Calculated properties

compound	symmetry	functional	result	expt.
cubic Ti7Ni16SbO32	P-43m, no. 215	PBEsol	calculated density 5.55 g/cm3; energy relative to the most stable decomposition products 175 meV/atom	-
hexagonal Rh3Sc3SiP2	P-62m, no. 189	r²SCAN	calculated density 6.47 g/cm3; energy relative to the most stable decomposition products -69 meV/atom; cohesive energy (E_coh) 5.82 eV atom⁻¹; electronic DOS g(EF) 0.54 per eV per atom	-
trigonal Ga3Ba3SbSi2O14	P321, no. 150	r²SCAN	calculated density 5.21 g/cm3; energy relative to the most stable decomposition products -40 meV/atom; cohesive energy (E_coh) 5.54 eV atom⁻¹	-
orthorhombic ZnNi5	Cmmm, no. 65	r²SCAN	calculated density 9.16 g/cm3; energy relative to the most stable decomposition products 17 meV/atom; cohesive energy (E_coh) 4.19 eV atom⁻¹; electronic DOS g(EF) 0.96 per eV per atom	-
monoclinic Zn56Mg7BaO64	Cm, no. 8	r²SCAN	calculated density 5.42 g/cm3; energy relative to the most stable decomposition products 23 meV/atom; cohesive energy (E_coh) 3.95 eV atom⁻¹	-
orthorhombic NiGd3Si2	Pnma, no. 62	r²SCAN	calculated density 7.25 g/cm3; energy relative to the most stable decomposition products -29 meV/atom; cohesive energy (E_coh) 5.10 eV atom⁻¹; electronic DOS g(EF) 0.45 per eV per atom	density = 7.27 g/cm³ (X-ray density, X-ray diffraction)
monoclinic GaFeO4	P2_1/c, no. 14	r²SCAN	calculated density 5.56 g/cm3; energy relative to the most stable decomposition products 90 meV/atom; cohesive energy (E_coh) 4.64 eV atom⁻¹	-
HgCd3Pb2	R-3m	r²SCAN	calculated density 10.37 g/cm3; energy relative to the most stable decomposition products 32 meV/atom; cohesive energy (E_coh) 1.52 eV atom⁻¹; electronic DOS g(EF) 0.42 per eV per atom	-